Formula; Functional; Remark; Film k-value (static, out-of-plane)
Im-3m Mo(110) with an Ia-3 La2O3(110) overlayer; r2SCAN+rVV10; this method missed its lab check; 16.7
P-6m2 WC(11-20) with a P3221 SiO2(10-10) overlayer; r2SCAN+rVV10; this method missed its lab check; 4.60